Calculated properties

gas-phase ion-pair formation e⁻ + La(NH2)(OiPr)2 → La(NH2)(OiPr)⁺ + OiPr⁻ + e⁻ | PBE0-D3(BJ)//ωB97X-D3(BJ) (remark: not checked against measurements) | thermodynamic energy threshold E_thr at 0 K: 7.67 eV
Ir(111)-(2×2) with 0.25 ML of O in fcc sites, surface Ir atom (bonded to 9 Ir, and to Ti and I of the adsorbate; 1.2 Å below the adsorbate-free surface's top heavy atom; one of 2 alike) beside intact adsorbed TiI4, 0.98 nm⁻² coverage | r2SCAN on r2SCAN+rVV10 geometries (remark: at best metastable, as a reacted form is lower; a bond of the surface opens) | initial-state Bader charge of Ir (no core hole): -0.16 e | QTAIM charge of Ir in the presence of the core hole, including the hole's charge: -0.30 e
amorphous In-Ga-Zn-O (In:Ga:Zn = 2:1:3), In atom (bonded to 6 O; 3.20 Å from the defect) at interstitial H (charge +1; as a hydroxyl; nearest metals In at 2.5 Å, In at 2.6 Å, Ga at 2.6 Å, Zn at 2.7 Å and In at 2.7 Å) | LAK on r2SCAN geometries (remark: such values missed their lab check, which had only other elements; a learned potential made the glass) | quadrupole coupling constant C_Q of ¹¹⁵In: -336 MHz
pristine (111) facet of Ni, ordered monolayer of the alkyne C14H26 (R-C≡CH → RCC* + ½ H2, R = dodecyl), surface density 3.85 molecules per nm², 1 in each cell | BEEF-vdW on rev-vdW-DF2 geometries (remark: not checked against measurements; uncertain by about 0.2 μB) | spin moment change Δms of the FM slab on coating: -1.2 μB per molecule